DFT results

Task: estimate the HSE06 on r2SCAN geometries result for an H atom (of a hydroxyl; nearest O at 0.987 and 1.87 Å; its O has Ga at 1.90 Å (which has 4 O), Zn at 1.98 Å (4 O), Zn at 2.46 Å (3 O)) at interstitial H (charge -1; as a hydroxyl; nearest metals Ga at 2.4 Å, Zn at 2.5 Å, Zn at 2.6 Å, Zn at 2.6 Å and Ga at 2.7 Å) in amorphous ternary oxide containing gallium and zinc in a mole ratio of 2 to 1 (remark: such values missed their lab check, which had only other elements; a learned potential made the glass; metals trap two of the electrons; includes a lasting rearrangement of the glass).
Answer: quadrupole coupling C_Q of ²H 0.228 MHz and field-gradient asymmetry η 0.05